1. WNbS2Te2, sheet: HSE06 hybrid DFT density of states within about 0.4 eV of the Fermi level 0.407 states/eV per atom
2. Ir4Cr, (110) film, slab thickness ca. 8 Å, Miller indices {210} referred to the underlying cubic lattice: PBEsol+SOC net moment 0.18 μB per atom
3. AlV2ScO6 (R3, rhombohedral), neutral O vacancy defect (Va_O) (site 2 of 2), 40-atom cell, μi = μi(pure element): DFT (PBEsol) defect formation energy 6.03 eV
4. Cr4WSc (F-43m, cubic): MACE-MPA-0 (machine-learned potential) shear modulus (Hill average) 51.84 GPa, Young's modulus (Hill average) 140.8 GPa, elastic constant C11 214.6 GPa, elastic constant C12 139.7 GPa, elastic constant C44 64.46 GPa, Poisson's ratio (Hill average) 0.357
5. Fe2PtAu (P4/mmm): DFT (PBEsol) net moment 1.54 μB per atom
6. Cu3BiTe4 (Fmm2): r2SCAN meta-GGA density of states within about 0.4 eV of the Fermi level 0.527 states/eV per atom
7. Fe12Zr (Immm, orthorhombic), neutral N at an interstitial site (N_i), Fe-rich environment, 26 atoms per supercell: SevenNet-l3i5 (machine-learned potential) defect formation energy -1.09 eV
8. GaAl4B3N8 (Cm): HSE06 hybrid DFT lattice constant a 10.71 Å, lattice constant b 2.899 Å, lattice constant c 10.14 Å
9. MoRh2O6(001) surface (P42/mnm, tetragonal), 18.0 Å thin film: HSE06 hybrid DFT (remark: doubtful: it includes the strain energy of another functional's geometry) surface energy 1.54 J/m²
10. Pt2RhSc (P4/mmm, tetragonal), Sc-site Hf (Hf_Sc), 1 in every 8 substituted: PBEsol+SOC (remark: doubtful: it includes the strain energy of another functional's geometry) substitution energy -0.47 eV
11. Zn4Cd2S3Se3 (Pmm2, orthorhombic), neutral Cd vacancy defect (v_Cd) (next to 2 S and 2 Se), 24-atom supercell: r2SCAN+SOC computed widest gap near the Fermi level 1.810 eV, computed gap between filled and empty levels 0.000 eV
12. MgSc2B6 (P6/mmm), (10-10) surface, 18.6 Å film: vdW-DF-cx computed band gap 0.00 eV